SmRhSn (space group P-62m), dilute Zn solute
functional: r²SCAN
remark: it replaces Sn
heat of solution at saturation: 0.04 eV
change of volume: -6.5 Å³ per solute atom